Calculated properties

[HSE] Si, substitutional Au atom complexed with a substitutional Te atom, charge 0, spin 1/2, about Cs symmetry, nucleus: Te with 3 Si at 2.56 to 2.57 Å and 1 Au at 2.75 Å, part of the defect, 2.75 Å from the atom with the most spin (remark: the isotropic part lacks core polarization; in a test radical the isotropic part was over 25% off the all-electron value): ¹²⁵Te isotropic hyperfine parameter a = 71.0 MHz, anisotropic ¹²⁵Te hyperfine constant b (A∥ = a + 2b) = 2.31 MHz